Simulation summary

formula, case, theory, remark, result
gas-phase electron-impact dissociative ionization SbOF + e⁻ → F⁺ + SbO + 2e⁻, -, ωB97M-V//ωB97X-D3(BJ), not checked against measurements, thermochemical threshold energy at 0 K 22.09 eV
cleavage of one H atom from adsorbed CH3CNCH3 to form CH3NCCH2* and H* on the Sc/Si termination of ScSi(010) (axes chosen so that c < a < b), -, rev-vdW-DF2, not checked against measurements; the program warned about an electronic state, reaction energy (each species adsorbed separately) -0.31 eV
the aqueous cleavage of the Si-Ge bond of Si(GeH3)F2-GeH3 (a cluster model of SiGe) by F⁻, "3 further explicit waters, etchant at 1 mol/L, associative path", ωB97M-V/C-PCM//B3LYP-D4, this method missed its lab check, Gibbs energy of the product complex relative to the separated reactants (25 °C) -119.4 kJ/mol
diamond (C), "B_i, +1 charge state, excluding phonon scattering by free carriers", HSE06 (partly with r2SCAN force constants) + T-matrix and Boltzmann transport, "the same calculation in r2SCAN missed its lab check on dopants that give free carriers; from a small supercell, whose images affect the defect strongly", threshold defect concentration (lowering the lattice thermal conductivity at 300 K by 10%) 1.2e+18 cm⁻³; threshold defect concentration (lowering the lattice thermal conductivity at 300 K by 50%) 1.6e+19 cm⁻³